Formula  Symmetry  Functional  Formation energy [eV/atom]
tetragonal NbO6Sr2Ti  P4/mmm  DFT (LDA)  -3.6